Calculated properties

We ran SCAN+rVV10 on AuPtCu7 (#44) and found that its D(E) averaged from about 0.2 eV below to about 0.2 eV above EF is 0.308 states/eV per atom. We ran PBEsol on AuSrP (#119) and found that its D(E) averaged from about 0.2 eV below to about 0.2 eV above EF is 0.196 states/eV per atom, its modulus of rigidity (Hill average) is 34.75 GPa, its aggregate Young's modulus Y (VRH) is 90.29 GPa, its stiffness matrix element C11 is 123.8 GPa, its stiffness matrix element C12 is 40.68 GPa and its stiffness matrix element C13 is 48.69 GPa. When Ni6GaZr (#123) is calculated with HSE06, the D(E) averaged from about 0.2 eV below to about 0.2 eV above EF is 0.392 states/eV per atom, the modulus of rigidity (Hill average) is 78.50 GPa, the aggregate Young's modulus Y (VRH) is 206.8 GPa, the stiffness matrix element C11 is 310.1 GPa, the stiffness matrix element C12 is 97.15 GPa and the stiffness matrix element C13 is 153.4 GPa. We ran HSE06 on In3PtZr4 (#123) and found that its D(E) averaged from about 0.2 eV below to about 0.2 eV above EF is 0.580 states/eV per atom, its modulus of rigidity (Hill average) is 49.75 GPa, its aggregate Young's modulus Y (VRH) is 129.9 GPa, its stiffness matrix element C11 is 159.6 GPa, its stiffness matrix element C12 is 87.96 GPa and its stiffness matrix element C13 is 86.26 GPa. We ran rev-vdW-DF2 on In5AgLa (#123) (-2.25% biaxial strain parallel to (001)) (remark: doubtful) and found that its D(E) averaged from about 0.2 eV below to about 0.2 eV above EF is 0.471 states/eV per atom. We ran r2SCAN on C54 TiGe2 (Fddd) (+3% uniaxial strain along [010], other dimensions held) and found that its D(E) averaged from about 0.2 eV below to about 0.2 eV above EF is 0.350 states/eV per atom, its strain-induced change in total energy is 9.188 meV/atom and its longitudinal stress in uniaxial tension (+) or compression (−) is 6.192 GPa. We ran r2SCAN on NiCo5Ir4 (#123) and found that its D(E) averaged from about 0.2 eV below to about 0.2 eV above EF is 1.010 states/eV per atom, its spin polarization near EF is -31.71 % and its largest atomic spin magnetic moment is 2.139 μ_B. When Mn6O (#162) (-2.25% axial strain in the [11-20] direction) is calculated with vdW-DF3-opt1, the D(E) averaged from about 0.2 eV below to about 0.2 eV above EF is 1.141 states/eV per atom. When B2 CoGa (Pm-3m) (+1.5% biaxial strain in the (111) plane) is calculated with N12-SX, the D(E) averaged from about 0.2 eV below to about 0.2 eV above EF is 0.279 states/eV per atom and the average vF is 4.453 10⁵ m/s. When Ir7Cu (#225) (-3% biaxial strain parallel to (001), zero out-of-plane strain) is calculated with OFR2 (remark: doubtful: the average over energy may be far from the value at the Fermi level itself, and can even change the other way), the D(E) averaged from about 0.2 eV below to about 0.2 eV above EF is 1.225 states/eV per atom. We ran revTPSS on Mg2Y3 (P4/mmm) (at 4.5 GPa) and found that its D(E) averaged from about 0.2 eV below to about 0.2 eV above EF is 1.247 states/eV per atom. We ran OFR2 on Ni3PtNb2 (#25) and found that its D(E) averaged from about 0.2 eV below to about 0.2 eV above EF is 0.708 states/eV per atom. When Mn2N (P63/mmc) is calculated with HISS, the D(E) averaged from about 0.2 eV below to about 0.2 eV above EF is 0.302 states/eV per atom, the modulus of rigidity (Hill average) is 210.7 GPa, the aggregate Young's modulus Y (VRH) is 505.0 GPa, the stiffness matrix element C11 is 540.7 GPa, the stiffness matrix element C12 is 143.3 GPa and the stiffness matrix element C13 is 100.2 GPa. We ran r2SCAN on PbGaZn4Ag2Ba2 (#5) and found that its D(E) averaged from about 0.2 eV below to about 0.2 eV above EF is 0.437 states/eV per atom. We ran HSEsol on Ga7Ti (#225) and found that its D(E) averaged from about 0.2 eV below to about 0.2 eV above EF is 0.456 states/eV per atom. When Ti3AsO2 (#164) (same cell size and shape as Ti3PO2) is calculated with HSE06, the D(E) averaged from about 0.2 eV below to about 0.2 eV above EF is 0.557 states/eV per atom. When FeCrV2 (#225) is calculated with HSE06, the D(E) averaged from about 0.2 eV below to about 0.2 eV above EF is 0.226 states/eV per atom, the modulus of rigidity (Hill average) is 142.6 GPa, the aggregate Young's modulus Y (VRH) is 361.7 GPa, the stiffness matrix element C11 is 550.4 GPa, the stiffness matrix element C12 is 115.7 GPa and the stiffness matrix element C44 is 106.8 GPa. We ran mBEEF on Ir4VSi5 (#156) and found that its D(E) averaged from about 0.2 eV below to about 0.2 eV above EF is 0.436 states/eV per atom. We ran HSE06 on Al6Cu (#12) and found that its D(E) averaged from about 0.2 eV below to about 0.2 eV above EF is 0.274 states/eV per atom. We ran AM05 on In4CuY5 (#123) and found that its D(E) averaged from about 0.2 eV below to about 0.2 eV above EF is 0.721 states/eV per atom. When Pd3Cu7 (C2/m) is calculated with vdW-DF3-opt1, the D(E) averaged from about 0.2 eV below to about 0.2 eV above EF is 0.326 states/eV per atom. We ran HSE06 on Mo4AuGeC2 (P-6m2) (-2.4% uniaxial strain along [11-20]) and found that its D(E) averaged from about 0.2 eV below to about 0.2 eV above EF is 0.403 states/eV per atom, its strain-induced change in total energy is 6.868 meV/atom and its longitudinal stress in uniaxial tension (+) or compression (−) is -6.983 GPa. We ran OFR2 on AuPd7 (#225) and found that its D(E) averaged from about 0.2 eV below to about 0.2 eV above EF is 1.837 states/eV per atom. When BiGd2O2 (#139) (strained +3% in shear between [001] and [100]) is calculated with HSE06, the D(E) averaged from about 0.2 eV below to about 0.2 eV above EF is 0.107 states/eV per atom, the spin polarization near EF is -1.52 %, the largest atomic spin magnetic moment is 6.931 μ_B, the strain-induced change in total energy is 1.328 meV/atom and the shear stress component is 0.679 GPa. When La3SrTe4 (#65) is calculated with PBEsol, the D(E) averaged from about 0.2 eV below to about 0.2 eV above EF is 0.578 states/eV per atom. We ran r²SCAN+D3(BJ)-ATM+SOC on AlZnZr2 (#47) and found that its D(E) averaged from about 0.2 eV below to about 0.2 eV above EF is 0.658 states/eV per atom and its average vF is 3.521 10⁵ m/s. We ran mBEEF on V3HfC3Si (#160) (same cell size and shape as HfTa3C3Si) and found that its D(E) averaged from about 0.2 eV below to about 0.2 eV above EF is 0.773 states/eV per atom. We ran HSE06 on Co5USi3 (#123) (+2.25% biaxial strain parallel to (001), zero out-of-plane strain) (remark: doubtful: a control may not isolate what it is meant to, or may not be quite as described) and found that its D(E) averaged from about 0.2 eV below to about 0.2 eV above EF is 0.350 states/eV per atom and its largest atomic spin magnetic moment is 2.103 μ_B. We ran LDA on ordered Sn0.5Si1.5GeC (#8) (under an applied pressure of 1.5 GPa) and found that its D(E) averaged from about 0.2 eV below to about 0.2 eV above EF is 0.238 states/eV per atom. When TiMnRh2 (P4/mmm) is calculated with MVS (remark: not the ground state), the D(E) averaged from about 0.2 eV below to about 0.2 eV above EF is 0.384 states/eV per atom, the average vF is 4.879 10⁵ m/s, the spin polarization near EF is -23.83 % and the largest atomic spin magnetic moment is 3.843 μ_B. We ran LDA (VWN) on AuBaP (#187) (+1.5% axial strain in the [0001] direction) and found that its D(E) averaged from about 0.2 eV below to about 0.2 eV above EF is 0.178 states/eV per atom. When FeNbTa4 (#12) is calculated with PBEsol, the D(E) averaged from about 0.2 eV below to about 0.2 eV above EF is 0.738 states/eV per atom, the spin polarization near EF is 0.04 % and the largest atomic spin magnetic moment is 0.335 μ_B.